First-principles data

| compound | system | theory | remark | (0/-1) charge transition level above the VBM of In<sub>0.5</sub>Ga<sub>0.5</sub>As [eV] |
|---|---|---|---|---|
| a Ga vacancy near the interface of Al2O3 on As-terminated In0.5Ga0.5As(001) | 8.4 Å into the In0.5Ga0.5As from interface 2, the lower As-terminated (001) face of In0.5Ga0.5As against Al2O3, at a site bonded to 4 As | TASK | one site in one model; a metastable level in HSE06; the defect moves or rebonds away from this site; the same calculation in HSE06 missed its lab check | 0.48 |